elementary step cyclo[CH(O)CH2CH2CHCHCH]* → 1,3-CHD* + O* over Mo(110), chd: 1,3-cyclohexadiene / harmonic transition-state theory on RPBE//rev-vdW-DF2 / log10 of the forward rate constant in s⁻¹ (200 °C): 10.1 / log10 of the forward rate constant in s⁻¹ (300 °C): 10.8 / log10 of the forward rate constant in s⁻¹ (400 °C): 11.2 / log10 of the backward rate constant in s⁻¹ (300 °C, per site at unit coverages): -1.7